Calculations on In3PAs2 (P4/mmm, tetragonal) with PBEsol (remark: doubtful: the cell's symmetry or starting geometry may have kept it from a lower structure) yield a frequency of the lowest Γ-point optical mode (negative values denote imaginary frequencies) of -136.7 cm⁻¹.
With LDA, we obtain for Tl4MnSnF12 (thallium manganese tin fluoride) (R-3m, rhombohedral) a magnetic moment per atom of 0.2 Bohr magnetons per atom.
With WC, we obtain for Mg2ZnSnSe4 (magnesium zinc tin selenide) (Pmm2, orthorhombic) a volume of 22 Å^3/atom.
Calculations on CaTeO3 (P2_1/c, monoclinic) with HSE06 yield a computed lowest direct bandgap of 4.962 eV.